B19 IrW was studied in HSE06 (remark: doubtful: it includes the strain energy of another functional's geometry), where its formation enthalpy equals -0.3 eV per atom.
Within HISS, FePd4Pt4 in C2/m is found to have a calculated E$_{gap}$ of 0.0 eV.
Within r²SCAN, Sc replacing Hf (site 2 of 2) in hexagonal As$_4$Hf$_3$Sr in P6$_3$/mmc (1 of 18 replaced) is found to have an electronic DOS in a window of about ±0.4 eV centered on the Fermi energy of 0.312 states/eV per atom.
Within HSE06, tetragonal C$_2$NTi$_6$ in P4$_2$/mnm is found to have an electronic DOS in a window of about ±0.4 eV centered on the Fermi energy of 0.419 states/eV per atom.
Within HSE06, C substituting for B in AlB2-type ScB2 in P6/mmm (1 in 16) is found to have an electronic DOS in a window of about ±0.4 eV centered on the Fermi energy of 0.225 states/eV per atom.
tetragonal CuHfSc in I4mm was studied in MS-B86bl, where its calculated E$_{gap}$ equals 0.0 eV.
Within HSE06, Cd replacing In in triclinic Al$_5$InP$_2$Sb$_4$ in P1 (1 of 4 replaced) is found to have a calculated largest E$_g$ near the Fermi energy of 0.769 eV and a calculated energy gap between occupied and unoccupied states of 0.000 eV.
hexagonal IrLa in P6$_3$/mmc was studied in HSE06, where its calculated E$_{gap}$ equals 0.0 eV.
The (10-10) surface of Ni5Al in P-62m (7.4 Å film) was studied in PBEsol, where its electronic DOS in a window of about ±0.2 eV centered on the Fermi energy equals 1.526 states/eV per atom, its spin polarisation near the Fermi level equals -59.57 % and its highest spin magnetic moment among all atomic sites equals 0.417 Bohr magnetons.
Within HSE06, Sn replacing Nb (3-fold site) in trigonal CCuNb$_2$S$_2$ in P3m1 (1 of 8 replaced) is found to have an energy of substitution of 5.1 eV.
tetragonal PuRu$_2$Si$_2$(100) surface in I4/mmm (film 8.2 angstroms in thickness) was studied in r²SCAN, where its calculated E$_{gap}$ equals 0.0 eV.
Br replacing I in a sheet of AcIPt (dopant: Br, 12.5%) was studied in r²SCAN, where its VBM depth below vacuum equals 4.9 eV.
Within vdW-DF3-opt2, a neutral Sc-on-Te antisite in Sc10Ge3Te3 in P-62m (32-atom cell) is found to have an electronic DOS in a window of about ±0.4 eV centered on the Fermi energy of 0.934 states/eV per atom.
tetragonal CuTiZr in P4/nmm was studied in PET-OMat-S (machine-learned potential), where its volume equals 17 A^3/atom.
A neutral Pt antisite on the Cu site (site 1 of 3) in triclinic Cu$_3$Pt$_5$ in P1 (24-atom simulation cell) was studied in HSE06, where its electronic DOS in a window of about ±0.4 eV centered on the Fermi energy equals 0.619 states/eV per atom.
Within r²SCAN, the (110) surface of Rh3Pd in P4/mmm (7.6 Å film) (remark: doubtful) is found to have an electronic DOS in a window of about ±0.2 eV centered on the Fermi energy of 1.787 states/eV per atom.